At the HSE06-D3//r2SCAN+rVV10 level, SiH₂I₂ adsorbate on the (101) surface of α-cristobalite SiO₂ bearing 2.4 Me3SiO– and 2.4 OH groups per nm² (intact molecule, surface coverage 0.61 nm^-2) (remark: not checked against measurements; one of several forms of this termination) shows a ΔE_ads (negative means binding) of -0.66 eV.
At the RPBE-D3//r2SCAN+rVV10 level, SiMe2(NMe2)2 adsorbed on fluorinated monoclinic HfO2(-111), with 18.3 F per nm² (intact molecule, surface coverage 0.76 nm^-2) (remark: not checked against measurements; the surface is metastable, as it has a lower form; a bond of the surface opens) shows a ΔE_ads (negative means binding) of -2.27 eV.
At the r2SCAN+rVV10 level, HI on H-terminated Si(111), all top-layer Si dangling bonds capped by H (intact molecule, surface coverage 0.87 nm^-2) (remark: not checked against measurements) shows a ΔE_ads (negative means binding) of -0.13 eV.
At the rev-vdW-DF2//r2SCAN+rVV10 level, F₂(ads) on a-Al₂O₃, OH site density 7.2 /nm² (intact molecule, surface coverage 0.90 nm^-2) (remark: not checked against measurements; one small patch, and a learned potential made the glass; the surface is metastable, as it has a lower form; at best metastable, as a reacted form is lower in r2SCAN+rVV10) shows a ΔE_ads (negative means binding) of -0.79 eV.
At the optB88-vdW//rev-vdW-DF2 level, H₂O adsorbed on Ru(0001) already carrying 11.8 O adatoms per square nanometre (slab cell with a surface area of 1.02 nm²) (remark: the same calculation in rev-vdW-DF2 missed its lab check on clean surfaces; the layer rearranges into a higher form than its reference, and a lower one may exist) shows a binding energy to the surface (negative if bound) of -1.02 eV and a ΔE_ads relative to the clean surface (positive = weaker adsorption) of -0.41 eV.
According to rev-vdW-DF2, BH₂Br adsorbed on the Mo (321) facet (remark: this method missed its lab check; some starts fell apart, so it may be short-lived) has a binding energy to the surface (negative if bound) of -2.95 eV and a formation energy taking BH₃(g), HBr(g) and H₂(g) as reference states of -3.80 eV.